Simulation summary

We ran r2SCAN+D3(BJ) on Al2SeSCl2 [Pm] (+2.4% uniaxial strain along [010]) and found that its calculated band gap is 3.88 eV. When C4Br2F6Te [C2/c, no. 15] (at p = 4.5 GPa) is calculated with PET-MAD-S 1.6+D3(BJ) (machine-learned potential), the cell volume per atom is 14.7 Å³/atom. We ran DFT (LDA) on SrCaSSe [R3m, no. 160] and found that its elastic tensor component C33 is 96.20 GPa, its elastic tensor component C44 is 47.83 GPa, its ν (Hill average) is 0.235, its polycrystalline longitudinal sound velocity is 5.251 km s⁻¹, its transverse sound velocity vt of the polycrystalline aggregate is 3.092 km s⁻¹ and its Debye temperature derived from elastic moduli is 347.6 K. We ran DFT (r2SCAN) on Ti8CuPdZn2 [I4/mmm, no. 139] and found that its cell volume per atom is 15.9 Å³/atom.